Simulation summary

Zr<sub>5</sub>Mn (#65) was studied in r2SCAN, where its V/N equals 21.1 Å³ per atom.